SiCH2CHCH2 adsorbed on Si-terminated MnP-type RhSi(011) (axes b < a < c) by r2SCAN+rVV10//rev-vdW-DF2 (remark: the same calculation in rev-vdW-DF2 missed its lab check) => formation energy referenced to gas-phase CH<sub>4</sub>, SiH<sub>4</sub> and H<sub>2</sub> 1.92 eV
tricarbonyl(1,3-cyclohexadiene)ruthenium adsorbed on amorphous SiO2 with 4.1 OH per nm², coverage 0.69 per nm², intact by r2SCAN+rVV10 (remark: one small patch, and a learned potential made the glass; the surface is metastable, as it has a lower form) => E<sub>def</sub>(surface) 0.16 eV, adsorbate strain energy (distortion/interaction analysis) 0.06 eV, interaction energy of the strained adsorbate and surface in the distortion/interaction analysis -1.17 eV, dispersion component of the adsorption energy from the nonlocal correlation functional -0.65 eV